Relaxed structures from a DFT study of the P vacancy at the perfect screw dislocation in InP (F-43m)

They can include metastable forms and reference structures, such as a clean host or a free molecule. Learned potentials proposed many of the starting structures, and made any amorphous part.

The defect in the dipole's cell (In288P287, charge +1), relaxed in r2SCAN:
575
Lattice="22.1075 -20.4519 2.0873 21.4886 20.4519 -2.0897 0 0 16.707" pbc="T T T"
In 31.324 10.642 -1.027
P 14.401 9.72 -0.802
P 28.904 9.828 -0.802
In 14.394 7.162 -0.709
P 26.498 6.432 -0.621
P 21.648 9.808 -0.569
In 16.808 10.59 -0.636
In 24.057 10.68 -0.613
P 16.804 13.149 -0.597
In 26.456 14.117 -0.637
P 19.253 6.377 -0.546
In 21.658 7.252 -0.528
P 24.048 13.238 -0.535
In 19.21 14.024 -0.504
In 19.284 3.825 -0.386
P 19.183 16.577 -0.332
In 21.582 17.464 -0.316
In 42.346 0.418 0.03
P 21.48 20.01 -0.022
In 34.903 0.373 0.051
In 6.013 0.497 0.11
P 26.794 -3.776 0.413
In 14.699 -3.074 0.41
P 5.915 3.035 0.417
In 29.201 -2.885 0.549
In 37.413 3.768 0.464
P 12.347 -4.045 0.738
P 34.991 2.905 0.657
In 8.325 3.842 0.679
In 12.285 -6.563 0.818
P 8.329 6.41 0.783
P 31.644 -7.23 0.864
In 32.552 7.217 0.913
P 10.752 9.768 1.021
P 32.549 9.779 1.024
In 10.748 7.201 1.131
P 9.838 -7.251 1.183
In 34.044 -6.391 1.236
In 30.172 3.779 1.214
P 30.148 6.358 1.193
In 13.176 10.575 1.246
P 34.006 -3.762 1.335
In 27.692 10.709 1.306
P 13.232 2.889 1.376
P 15.618 6.337 1.416
P 27.694 13.269 1.409
P 11.148 -0.611 1.522
In 18.026 7.204 1.526
In 25.285 7.275 1.478
P 18.019 9.763 1.469
P 25.283 9.835 1.458
In 20.426 10.635 1.522
In 15.587 14.002 1.478
P 4.936 -3.778 1.649
In 7.336 -2.874 1.567
P 27.754 3.001 1.574
In 15.629 3.778 1.578
P 22.877 6.409 1.564
P 20.413 13.192 1.586
In 22.82 14.067 1.573
In 36.458 -3.006 1.652
P 20.505 2.97 1.73
In 22.906 3.855 1.717
P 22.782 16.62 1.758
In 27.85 0.458 1.852
P 36.273 -0.468 2.049
P 25.436 -0.407 2.006
In 13.459 0.381 2.001
P 18.2 -0.465 2.106
In 20.588 0.425 2.052
In 38.711 0.404 2.118
In 2.373 0.455 2.087
P 7.228 -0.355 2.177
P 20.796 -17.487 2.408
In 23.201 -16.602 2.414
P 23.115 -3.83 2.383
In 18.281 -3.014 2.381
In 25.514 -2.942 2.438
P 15.883 -3.893 2.524
P 38.654 2.939 2.512
In 4.715 3.873 2.522
P 23.178 -14.047 2.564
In 18.331 -13.254 2.609
In 25.587 -13.181 2.643
In 20.738 -9.821 2.613
P 20.733 -7.262 2.556
In 23.139 -6.387 2.564
P 15.917 -14.122 2.717
P 18.329 -10.694 2.667
P 25.589 -10.62 2.671
P 28.009 -7.189 2.727
In 15.892 -6.448 2.664
P 30.487 -3.784 2.72
In 11.035 -3.016 2.697
In 27.997 -9.751 2.814
P 9.553 3.121 2.84
In 33.769 3.776 2.847
In 13.484 -9.859 2.884
P 13.487 -7.304 2.921
In 30.434 -6.36 2.914
P 33.775 6.345 2.958
In 9.478 0.585 3.093
In 31.332 10.676 3.144
P 35.291 -7.315 3.303
In 8.626 -6.326 3.314
P 31.348 3.033 3.335
P 11.986 6.34 3.271
In 28.918 7.275 3.293
In 11.989 3.768 3.391
P 14.384 9.757 3.384
P 28.915 9.837 3.351
P 8.66 -3.754 3.518
P 26.517 6.411 3.543
In 14.395 7.192 3.473
In 16.798 10.606 3.543
In 26.457 14.1 3.531
In 32.85 -3.056 3.551
P 19.245 6.361 3.631
In 21.652 7.24 3.647
P 21.647 9.797 3.606
In 24.056 10.67 3.557
P 16.786 13.167 3.584
P 24.047 13.227 3.638
P 37.677 -3.893 3.716
P 16.857 2.921 3.714
In 26.557 3.851 3.693
In 19.195 14.036 3.679
In 3.695 -2.947 3.786
P 24.144 3.002 3.809
In 19.264 3.803 3.788
In 40.08 -3.013 3.854
P 19.156 16.592 3.857
In 21.56 17.474 3.874
P 28.84 -0.517 4.007
P 40.005 -0.465 4.137
P 21.834 -0.44 4.132
In 16.896 0.384 4.132
In 24.218 0.455 4.077
P 14.459 -0.485 4.247
P 3.52 -0.414 4.171
In 42.397 0.422 4.178
P 21.449 20.019 4.189
In 35.317 0.405 4.281
In 5.896 0.454 4.253
In 21.898 -2.986 4.449
In 30.969 0.767 4.442
P 24.42 -17.451 4.482
In 19.578 -16.643 4.522
P 19.501 -3.87 4.476
In 19.522 -6.424 4.641
P 26.709 -3.828 4.581
In 14.634 -3.03 4.585
P 5.939 3.016 4.596
P 19.554 -14.087 4.679
P 26.799 -14.024 4.738
In 21.962 -13.214 4.659
P 21.951 -10.657 4.704
In 24.36 -9.794 4.746
P 17.118 -7.298 4.736
P 24.345 -7.238 4.674
In 29.116 -2.994 4.675
P 33.067 -0.695 4.738
In 37.447 3.8 4.653
In 14.706 -13.276 4.841
In 17.121 -9.853 4.769
In 26.75 -6.379 4.778
P 35.048 2.915 4.846
In 29.208 -13.18 4.925
P 14.714 -10.722 4.928
P 29.206 -10.624 4.92
P 12.193 -3.772 4.886
In 8.323 3.957 4.901
P 31.639 -7.269 5.046
In 12.231 -6.365 4.985
P 8.314 6.49 4.974
In 32.561 7.258 5.079
In 31.628 -9.829 5.157
P 10.753 9.777 5.201
P 32.555 9.814 5.194
In 10.754 7.215 5.307
P 9.833 -7.21 5.361
In 34.089 -6.603 5.415
P 30.122 6.525 5.394
P 34.16 -4.089 5.496
In 30.158 3.995 5.48
In 13.175 10.574 5.472
In 27.691 10.69 5.47
P 13.216 2.827 5.589
P 15.611 6.315 5.589
In 25.291 7.268 5.635
P 18.017 9.758 5.64
P 25.282 9.825 5.626
P 27.681 13.248 5.585
In 7.358 -2.921 5.719
P 22.883 6.401 5.733
In 18.02 7.196 5.702
In 20.427 10.633 5.694
In 15.579 13.99 5.681
In 22.827 14.069 5.745
P 4.944 -3.799 5.82
In 36.498 -3.076 5.836
P 27.783 2.994 5.78
In 15.618 3.749 5.766
P 20.417 13.193 5.756
P 20.505 2.966 5.896
In 22.906 3.846 5.877
P 22.792 16.626 5.928
In 9.451 0.548 6.046
In 27.703 0.418 6.099
P 18.208 -0.475 6.197
P 36.604 -0.537 6.23
P 25.323 -0.424 6.24
In 20.593 0.419 6.175
P 7.108 -0.416 6.308
In 38.929 0.406 6.303
In 2.358 0.453 6.309
In 13.358 0.345 6.436
In 18.273 -3.018 6.538
P 20.807 -17.486 6.579
In 23.207 -16.605 6.586
P 23.097 -3.84 6.573
In 25.492 -2.958 6.627
P 23.183 -14.05 6.74
P 20.728 -7.261 6.742
In 23.133 -6.393 6.748
P 15.877 -3.9 6.654
P 38.701 2.935 6.68
In 4.711 3.871 6.676
In 18.345 -13.238 6.786
In 25.589 -13.182 6.823
P 25.58 -10.626 6.847
In 20.741 -9.817 6.795
In 15.896 -6.452 6.821
P 15.936 -14.098 6.904
P 18.333 -10.682 6.852
P 27.982 -7.221 6.893
P 30.408 -3.828 6.853
In 13.49 -9.842 7.018
In 27.992 -9.78 6.988
P 13.482 -7.288 7.016
P 33.05 -0.695 6.986
P 9.54 2.984 6.97
In 33.831 3.862 7.015
In 30.396 -6.388 7.075
In 11.042 -3.125 7.13
P 33.797 6.412 7.126
In 30.972 0.819 7.213
In 31.325 10.661 7.329
P 11.971 6.335 7.444
In 8.606 -6.349 7.505
In 32.839 -3.192 7.458
In 11.94 3.769 7.543
In 28.888 7.327 7.518
P 28.898 9.87 7.55
P 35.28 -7.324 7.57
P 11.151 -0.61 7.611
P 31.393 3.278 7.602
P 14.402 9.715 7.566
P 8.612 -3.791 7.73
P 26.498 6.429 7.724
In 14.394 7.158 7.652
In 16.806 10.593 7.723
In 24.067 10.671 7.73
In 26.464 14.106 7.707
In 26.515 3.873 7.83
P 19.261 6.374 7.805
In 21.669 7.245 7.818
P 21.656 9.802 7.779
P 16.799 13.152 7.768
P 24.054 13.23 7.812
P 16.895 2.934 7.896
In 19.204 14.027 7.856
P 37.657 -3.908 7.951
In 3.708 -2.936 7.955
P 24.114 3.004 7.987
In 19.292 3.821 7.964
P 19.166 16.581 8.036
In 21.567 17.465 8.048
In 40.054 -3.019 8.058
In 35.19 0.317 8.195
P 21.745 -0.438 8.327
P 28.98 -0.374 8.277
In 17.116 0.406 8.304
In 24.122 0.46 8.289
P 14.78 -0.529 8.399
P 39.976 -0.478 8.425
P 3.599 -0.399 8.36
In 42.362 0.417 8.41
P 21.454 20.008 8.377
In 6.004 0.495 8.47
In 21.873 -2.983 8.629
P 24.414 -17.449 8.665
In 19.606 -16.624 8.699
P 19.474 -3.861 8.653
In 21.974 -13.205 8.835
In 19.51 -6.415 8.821
P 26.752 -3.79 8.751
In 14.704 -3.069 8.765
In 29.156 -2.896 8.833
P 5.912 3.035 8.775
In 37.438 3.757 8.803
P 19.568 -14.074 8.855
P 26.803 -14.023 8.918
P 21.963 -10.648 8.882
In 24.37 -9.78 8.925
P 17.103 -7.277 8.917
P 24.363 -7.221 8.853
In 26.771 -6.351 8.948
In 14.725 -13.217 9.015
In 17.119 -9.833 8.95
P 35.037 2.824 8.961
In 8.323 3.842 9.035
In 29.206 -13.158 9.137
P 14.702 -10.662 9.105
P 29.211 -10.603 9.11
P 12.352 -4.037 9.092
P 8.328 6.411 9.139
P 31.627 -7.239 9.215
In 12.29 -6.554 9.173
In 31.638 -9.808 9.336
In 32.558 7.247 9.266
P 10.752 9.77 9.374
P 32.555 9.805 9.381
P 9.841 -7.235 9.537
In 10.747 7.202 9.486
In 34.024 -6.402 9.594
P 30.11 6.534 9.6
In 13.173 10.581 9.611
P 33.984 -3.814 9.69
P 13.235 2.89 9.73
In 30.065 4.006 9.657
In 27.691 10.717 9.671
P 15.623 6.334 9.772
In 25.289 7.276 9.826
P 18.025 9.759 9.821
P 25.285 9.836 9.81
P 27.697 13.276 9.766
In 15.578 14.011 9.841
In 7.338 -2.876 9.919
P 11.152 -0.609 9.874
In 15.633 3.776 9.932
P 22.882 6.408 9.918
In 18.032 7.201 9.877
In 20.434 10.631 9.87
P 20.42 13.187 9.935
In 22.827 14.061 9.922
P 4.941 -3.787 9.998
In 36.412 -3.027 10.018
P 27.708 3.065 9.957
P 20.509 2.968 10.086
In 22.908 3.854 10.07
P 22.786 16.614 10.107
In 27.691 0.525 10.255
P 36.204 -0.493 10.421
P 25.344 -0.407 10.397
In 13.463 0.382 10.354
In 20.601 0.425 10.428
P 18.21 -0.463 10.47
P 7.23 -0.356 10.53
In 38.649 0.377 10.493
In 2.353 0.452 10.461
P 23.103 -3.832 10.741
In 18.287 -3.012 10.741
P 20.807 -17.485 10.766
In 23.208 -16.6 10.772
In 25.5 -2.946 10.786
P 23.18 -14.045 10.921
P 20.73 -7.262 10.912
In 23.135 -6.388 10.919
P 15.888 -3.887 10.881
P 38.65 2.921 10.864
In 4.712 3.873 10.88
In 18.338 -13.254 10.961
In 25.588 -13.181 11
P 18.332 -10.694 11.022
P 25.585 -10.619 11.026
In 20.74 -9.821 10.969
In 15.898 -6.441 11.021
P 30.411 -3.783 11.027
P 15.926 -14.13 11.06
P 27.992 -7.191 11.073
In 11.038 -3.013 11.052
In 33.836 3.761 11.139
In 13.491 -9.844 11.24
In 27.992 -9.752 11.167
P 9.553 3.123 11.194
P 13.493 -7.291 11.277
In 30.41 -6.358 11.252
P 33.783 6.329 11.288
In 9.48 0.587 11.443
In 31.334 10.686 11.505
P 31.364 3.122 11.649
P 11.988 6.342 11.623
P 35.285 -7.309 11.664
In 8.629 -6.321 11.671
In 11.99 3.77 11.744
In 28.895 7.332 11.723
P 14.388 9.758 11.739
P 28.908 9.88 11.742
In 32.747 -2.978 11.786
In 14.398 7.192 11.827
P 8.664 -3.749 11.871
P 26.501 6.448 11.922
In 16.803 10.604 11.893
In 24.059 10.668 11.911
P 16.793 13.164 11.933
In 26.46 14.1 11.889
P 19.248 6.359 11.984
In 21.653 7.239 11.999
P 21.65 9.796 11.958
P 24.052 13.224 11.989
In 19.203 14.033 12.028
P 37.645 -3.881 12.094
In 3.7 -2.953 12.135
In 31.071 0.704 12.111
P 16.858 2.92 12.069
In 19.265 3.803 12.143
In 26.512 3.896 12.062
In 40.049 -3.011 12.219
P 24.125 3.008 12.181
P 19.16 16.589 12.201
In 21.564 17.469 12.22
P 28.856 -0.399 12.401
P 3.525 -0.42 12.527
P 21.851 -0.433 12.521
In 16.896 0.384 12.489
In 24.239 0.466 12.508
P 21.442 20.014 12.532
P 14.458 -0.484 12.602
P 39.894 -0.469 12.555
In 42.312 0.411 12.564
In 5.899 0.454 12.606
In 35.065 0.337 12.655
P 24.416 -17.452 12.844
P 19.509 -3.868 12.836
In 21.907 -2.981 12.816
In 19.571 -16.65 12.874
P 26.72 -3.794 12.936
In 14.636 -3.029 12.941
P 19.552 -14.092 13.035
In 21.96 -13.213 13.015
P 24.355 -7.223 13.03
In 19.526 -6.423 12.999
In 29.117 -2.922 12.994
P 5.94 3.017 12.951
In 37.422 3.768 12.994
P 26.8 -14.022 13.095
P 21.955 -10.654 13.06
In 17.123 -9.855 13.124
In 24.364 -9.784 13.101
P 17.122 -7.299 13.092
In 26.761 -6.355 13.126
P 32.786 -0.731 13.088
In 14.716 -13.282 13.183
P 12.194 -3.769 13.242
P 35.017 2.878 13.182
In 29.209 -13.174 13.28
P 14.717 -10.728 13.28
P 29.21 -10.614 13.272
In 12.233 -6.36 13.342
In 8.324 3.961 13.254
P 8.317 6.495 13.327
P 31.64 -7.248 13.386
In 32.567 7.227 13.425
In 31.632 -9.814 13.506
P 10.756 9.787 13.549
P 32.553 9.787 13.543
P 9.835 -7.203 13.72
In 10.757 7.221 13.658
In 34.083 -6.54 13.753
P 34.117 -3.991 13.773
In 30.135 3.898 13.835
P 30.143 6.442 13.76
In 13.174 10.595 13.814
P 13.216 2.827 13.942
P 15.612 6.313 13.941
In 27.682 10.706 13.857
In 25.274 7.285 14.013
P 18.02 9.756 13.99
P 25.274 9.839 13.993
In 20.43 10.632 14.045
P 27.677 13.26 13.954
In 15.588 13.993 14.024
In 7.363 -2.921 14.071
P 27.752 3.027 14.147
In 15.617 3.748 14.119
P 22.872 6.41 14.095
In 18.021 7.194 14.053
P 20.423 13.191 14.105
In 22.831 14.068 14.096
P 4.95 -3.799 14.172
In 36.465 -3.037 14.212
In 22.893 3.858 14.246
P 20.498 2.968 14.256
P 22.801 16.623 14.273
In 9.456 0.549 14.395
In 20.587 0.421 14.544
P 18.205 -0.477 14.556
P 25.472 -0.385 14.636
In 27.882 0.494 14.585
P 36.305 -0.516 14.704
P 7.116 -0.415 14.657
In 38.708 0.378 14.708
In 2.353 0.453 14.655
In 13.353 0.344 14.789
P 20.786 -17.492 14.941
In 23.191 -16.611 14.943
P 23.129 -3.82 14.935
In 18.272 -3.02 14.894
P 15.876 -3.905 15.009
In 25.528 -2.929 15
P 38.649 2.923 15.045
In 4.709 3.872 15.027
P 23.178 -14.053 15.095
In 18.333 -13.25 15.14
P 20.74 -7.256 15.098
In 23.147 -6.379 15.106
In 25.586 -13.179 15.178
P 18.333 -10.69 15.207
P 25.584 -10.619 15.201
In 20.742 -9.816 15.15
P 27.99 -7.202 15.246
In 15.893 -6.459 15.176
P 30.381 -3.802 15.212
P 15.923 -14.123 15.253
In 27.998 -9.77 15.341
P 9.542 2.985 15.322
In 33.78 3.818 15.34
In 13.486 -9.856 15.371
P 13.48 -7.3 15.369
In 30.411 -6.394 15.428
In 11.04 -3.125 15.485
P 33.78 6.37 15.478
In 32.808 -3.346 15.801
P 31.426 2.861 15.778
P 11.971 6.337 15.794
P 35.279 -7.292 15.9
In 8.605 -6.347 15.865
In 11.941 3.771 15.895
In 28.911 7.273 15.879
P 11.148 -0.61 15.966
P 8.611 -3.79 16.087
In 31.909 0.287 16.099
In 26.508 3.882 16.223
P 37.665 -3.903 16.287
In 3.714 -2.934 16.303
P 16.889 2.934 16.25
P 24.111 3.003 16.344
In 40.067 -3.022 16.403
P 29.348 -0.373 16.604
In 24.162 0.457 16.647
P 39.954 -0.48 16.739
P 3.611 -0.397 16.696
P 21.774 -0.434 16.675
In 17.102 0.406 16.655
P 14.771 -0.533 16.751
P 24.411 -17.45 17.016
P 19.481 -3.862 17.006
In 21.88 -2.979 16.984
In 19.568 -16.645 17.055
P 19.553 -14.089 17.21
In 21.962 -13.212 17.188
P 21.963 -10.652 17.235
P 24.379 -7.214 17.208
In 19.509 -6.418 17.173
P 26.804 -14.021 17.27
In 17.11 -9.844 17.302
In 24.372 -9.777 17.28
P 17.102 -7.286 17.27
In 26.79 -6.342 17.314
In 14.71 -13.247 17.367
In 29.208 -13.154 17.489
P 14.693 -10.686 17.456
P 29.217 -10.596 17.462
In 31.647 -9.805 17.689
